Compound	System	Theory	Remark	Result
BHI2 adsorbed on Mo(321)	-	rev-vdW-DF2	some starts fell apart, so it may be short-lived	shortest I-Mo distance (adsorbate I, surface Mo) 2.83 Å; r<sub>max</sub>(I–B), adsorbate-internal bonds 2.15 Å; B-H bond length of the adsorbed species 1.19 Å
hydroxylated hexagonal La2O3(0001), with 10.0 OH per nm²	N atom (in C6H18HfN3; bonded to 2 C and Hf; accepting an H bond from O; one of 3 alike) of the adsorbed product of the step O-H* + Hf(NMe2)4 → O-Hf(NMe2)3* + HNMe2, coverage 0.83 per nm²	PBEsol ΔSCF on r2SCAN+rVV10 geometries	not checked against measurements; one of several forms of this termination; the surface is metastable, as it has a lower form; the product may have lower forms; a little less sure, as it converged slowly	N 1s core-level shift with respect to N bound to 2 C and Hf in gas-phase Hf(NMe2)4 -2.02 eV
asymmetric 48.6° grain boundary (2 -5 0)/(-14 -1 8) (Σ87) in fcc Rh	-	LAK + Landauer transport	the same calculation in r2SCAN missed its lab check	RA product 0.426 fΩ m²; average reflection probability R 50.2 %; conductance per area from the Landauer formula 1.180 ×10¹⁵ S/m²
c-BP	magnesium interstitial defect (Mg<sub>i</sub>), in the q = +2 charge state	HSE	from a small supercell, whose images affect the defect strongly	d_Mg–B (4 nearest B) 2.07 Å; force constant k of the Mg–B stretch (4 nearest B atoms) 9.0 eV/Å²; d_Mg–P (6 nearest P) 2.38 Å; force constant k of the Mg–P stretch (6 nearest P atoms) 7.2 eV/Å²